{"compound": "Al₃Fe₂V", "space_group": "P3̄m1, trigonal", "method": "r²SCAN", "density [g/cm³]": 5.13, "energy above competing phases [meV/atom]": 87, "cohesive energy [eV/atom]": 4.33, "states at Fermi level [per eV per atom]": 0.38}
{"compound": "V₃HfO₈", "space_group": "Pc, monoclinic", "method": "r2SCAN+U", "density [g/cm³]": 6.29, "energy above competing phases [meV/atom]": 17}
{"compound": "In₆BeTe₄", "space_group": "P6₃mc, hexagonal", "method": "r²SCAN", "density [g/cm³]": 5.41, "energy above competing phases [meV/atom]": 209, "cohesive energy [eV/atom]": 2.62, "states at Fermi level [per eV per atom]": 0.08}
{"compound": "W₂TaSi₆", "space_group": "C222, orthorhombic", "method": "r²SCAN", "density [g/cm³]": 9.68, "energy above competing phases [meV/atom]": 55, "cohesive energy [eV/atom]": 6.07, "states at Fermi level [per eV per atom]": 0.21}
{"compound": "Nb₃Ti₄C₂N₅", "space_group": "R3̄m, rhombohedral", "method": "r²SCAN", "density [g/cm³]": 6.56, "energy above competing phases [meV/atom]": 49, "cohesive energy [eV/atom]": 6.95, "states at Fermi level [per eV per atom]": 0.40}
{"compound": "ordered Mg₀.₅Zn₀.₅SiP₂", "space_group": "Pc, monoclinic", "method": "r2SCAN+rVV10", "density [g/cm³]": 2.82, "energy above competing phases [meV/atom]": 18, "cohesive energy [eV/atom]": 3.85}
{"compound": "Bi₅NiSrLi₃", "space_group": "P2₁/m, monoclinic", "method": "r2SCAN+rVV10", "density [g/cm³]": 8.02, "energy above competing phases [meV/atom]": 47, "cohesive energy [eV/atom]": 2.86, "states at Fermi level [per eV per atom]": 0.46}
{"compound": "Li4Nd3Ge4", "space_group": "Immm", "method": "r²SCAN", "density [g/cm³]": 5.59, "energy above competing phases [meV/atom]": -10, "states at Fermi level [per eV per atom]": 0.23}